{"formula": "TiO2", "sg": "P6222, hexagonal", "case": "starting from the P3221 structure", "xc": "DFT (LDA)", "formation energy [eV/atom]": -3.2, "expt.": "TiO2 (phase not stated): formation enthalpy -939.7 kJ/mol, or -3.246 eV/atom (298.15 K)"}
{"formula": "SnSe2", "sg": "P63/mmc, hexagonal", "xc": "rev-vdW-DF2", "formation energy [eV/atom]": -0.2, "expt.": "SnSe2 (P-3m1): formation enthalpy -124.7 kJ/mol (298 K)"}
{"formula": "Pd5Zn3", "sg": "Cmmm, orthorhombic", "xc": "MACE-MPA-0 (machine-learned potential)", "formation energy [eV/atom]": -0.5}
{"formula": "SrCa3Cu4", "sg": "P3m1, trigonal", "case": "+1% uniaxial strain parallel to [1-100]", "xc": "DFT-PBEsol", "volume [Å³/atom]": 27}
{"formula": "RbB3S5", "sg": "P1, triclinic", "xc": "DFT-PBEsol", "volume [Å³/atom]": 22}
{"formula": "CrAuSe4", "sg": "P2/m", "case": "spins 120° spiral", "xc": "DFT-HSE06", "largest spin moment on one atom [μB]": 3.063}
{"formula": "Ga5P2AsSb2", "sg": "I-4m2, tetragonal", "xc": "DFT-PBEsol", "lowest optical phonon at the zone centre (negative if imaginary) [cm⁻¹]": 41.98}
{"formula": "La2ScAlO6", "sg": "C2/m, monoclinic", "xc": "DFT-HSE06", "electron effective mass [m_e]": 0.71}